Q: What does TASK give for V_O + 2 F near the m-HfO2(001)/a-SiO2 interface (at a depth of 0.6 Å in amorphous SiO2 from interface 1) (remark: one site in one model; a metastable level in HSE06; the same calculation in HSE06 missed its lab check)?
A: The trap level Et(+1/0) above EV of monoclinic HfO2 is 0.32 eV, the trap level Et(0/-1) above EV of monoclinic HfO2 is 5.33 eV and the trap level Et(-1/-2) above EV of monoclinic HfO2 is 4.50 eV.